formula, space group, system, theory, remark, mean electron mass [m_e]
ScSb3Se2Te4, R3m, -, LDA, doubtful: the gap is so narrow that the bands may be inverted, 0.34
ordered W0.25Mo0.75Se2, Imm2, "+1.6% biaxial strain in (010), no Poisson relaxation", GFN1-xTB (tight binding), -, 0.86
Ag3NbSe4, P-43m, -, PBE+D3(BJ)-ATM, -, 1.23
CdMgGa4O8, F-43m, -, PBE+D3, -, 0.24
AlBN2, P3m1, -, LAK, -, 0.51
YTaO4, P-4m2, -, PBE, doubtful, 0.70
CsKAgSbCl6, F-43m, -, r2SCAN, -, 0.36
Mg2CdZnO4, Cm, -, PBE, -, 0.24
WMoSe2Te2, P3m1, -0.5% biaxial strain parallel to (0001), optB88-vdW, -, 0.57
In3AlP3As, P3m1, +1.5% [0001] uniaxial strain, r2SCAN, -, 0.09
Zn6MoWN8, Pm, +0.5% biaxial strain in the (010) plane, PBEsol, -, 1.49
ordered Ta0.25Nb0.75N, Pmm2, +1.5% [010] uniaxial strain, SCAN, doubtful, 0.51
TaVO5, Pmm2, sheared by +3% between the [010] and [001] axes, PBE, -, 2.39
YPbPI2, P-6m2, -, PBE+D3(BJ), -, 1.05
WMoS3Se, -, "freestanding sheet, uniaxial ΔL/L0 = -1.6% along the in-plane direction orthogonal to a shortest lattice vector", r2SCAN, -, 0.42
Sn2SiGeO8, Pmmn, -, LAK, -, 0.27
LuZn3PAs2, P-6m2, "+1% uniaxial strain along [0001], other dimensions held", rev-vdW-DF2, -, 0.07
Al8Te2Se5S, Pm, -, PBE+D3(BJ), doubtful, 0.48
GaBNP, P-6m2, -1% biaxial strain parallel to (0001), LDA, -, 0.19
TiSiO4, Pmn21, on the lattice of SnSiO4, r2SCAN, -, 1.68
In2GaAl3N6, Cm, sheared by +3% between the [100] and [010] axes, PBE+D3, -, 0.21
Sc6GaAlN8, P3m1, -, PBE, -, 0.54
ordered Hg0.2Mg0.8Te, I-4, -, r2SCAN, -, 0.22
ordered Hf0.75Zr0.25O2, P2/m, at a pressure of 3 GPa, PBE, doubtful, 0.94
cristobalite-like boron orthophosphate, -, "+1.6% biaxial strain in (001), no Poisson relaxation", PBEsol, -, 0.58
HfVO4, Pmn21, -, SCAN, -, 2.75
alpha-HFeO2, -, +1% biaxial strain parallel to (010), PBE, -, 2.40
Cd4SeTe3, R3m, -, PBE, doubtful: the gap is so narrow that the bands may be inverted, 0.04
In3GaTe2Se2, P3m1, -, r2SCAN+D3(BJ), -, 0.13
BiCl3, -, sheet, LDA, -, 0.70
ordered ZnS0.75Te0.25, Cm, -, LDA, -, 0.15
ordered WS0.5Se1.5, P3m1, -, r2SCAN, -, 0.47